Simulation summary

Li8MgAs (space group P6_3mc) by DFT (PBE) -> net spin moment 0.00 μB/atom
MnTh2GeO3 (space group P4/nmm) by r2SCAN meta-GGA -> net spin moment 0.00 μB/atom
TlBi2Cl7 (space group Cmcm) by DFT (PBE) -> net spin moment 0.00 μB/atom
Li2AgSn (space group F-43m) by DFT (PBE) -> net spin moment 0.00 μB/atom
BaMgAg (space group Pnma) by DFT (PBE) -> net spin moment 0.00 μB/atom
Na4Pb5Mn2Te9 (space group I4/mmm) by r2SCAN meta-GGA -> net spin moment 0.00 μB/atom
Fe2ThPaN4 (space group P4/mmm) by r2SCAN meta-GGA -> net spin moment 0.00 μB/atom
wurtzite-stannite copper cadmium germanium sulfide by r2SCAN meta-GGA -> net spin moment 0.00 μB/atom
RbSbO3 (space group Pm-3m) by r²SCANh -> net spin moment 0.00 μB/atom
ZrP2O7 (space group R-3) by r²SCAN+U -> net spin moment 0.00 μB/atom
sodium dithionate (Na2S2O6) (space group P321) by r2SCAN meta-GGA -> net spin moment 0.00 μB/atom
PbB4O7 (space group Pmn21) by HSE06 hybrid DFT -> net spin moment 0.00 μB/atom
Li3Ni4MnO8 (space group R-3m) by r2SCAN meta-GGA (remark: the magnetic order is undecided) -> net spin moment 0.01 μB/atom
Na2AgSb (space group Cmcm) by r2SCAN meta-GGA -> net spin moment 0.00 μB/atom
SeI3Cl (space group I-43m) by r²SCAN+D4 -> net spin moment 0.00 μB/atom
BaReO3Cl3 (space group P31c) by r²SCAN+rVV10 -> net spin moment 0.00 μB/atom